crystal & symmetry & system & method & remark & result \\
\hline
TiSi$_2$ (titanium disilicide) & #63 & Bi diffusing by the vacancy mechanism, Si-site substitution plus Si vacancy, a < c < b cell convention & PBEsol on r²SCAN geometries & not checked against measurements; activation energies built on it missed their lab check & barrier to migration parallel to the (010) plane 1.22 eV; E$_m$ (3D), upper bound 2.86 eV; highest transition-state energy among the impurity hops, referenced to the ground-state impurity–vacancy complex 0.45 eV \\
clean Si(001)-2×1 & - & band of the Si-H stretch of SiH bonded to Ge and two Si (one mode per cell) at the reacting site after the step SiH3Cl(g) → SiH2Cl* + H* (at the two atoms of one dimer (bare Si and bare Ge)), 2.4 nm² cell & r²SCAN+rVV10 & not checked against measurements; the product may have lower forms & out-of-plane IR intensity per cell 9.3 km/mol \\